First-principles data

Crystal; Case; Functional; Remark; log10 of the site-normalized net reaction rate in s⁻¹ at 150 °C, with competing channels neglected; log10 of the site-normalized net reaction rate in s⁻¹ at 250 °C, with competing channels neglected; log10 of the site-normalized net reaction rate in s⁻¹ at 350 °C, with competing channels neglected; log10 of the site-normalized net reaction rate in s⁻¹ at 450 °C, with competing channels neglected
amorphous SiO2 with 4.1 OH per nm², carrying the product of O-H* + MoCp2H2 → O-MoH(C5H5)2* + H2; reaction MoH(C5H5)2* + H2 → MoH2(C5H5)* + CpH, 1.45 nm² surface unit cell, gas-phase pressure of 10 Pa; transition-state theory on r2SCAN+rVV10; "not checked against measurements; from a constrained structure, not a true saddle; one patch of a glass that a learned potential made; the precursor's own reaction is doubtful; the slab has a lower form; with estimated vibrations"; -18.1; -14.0; -11.2; -9.2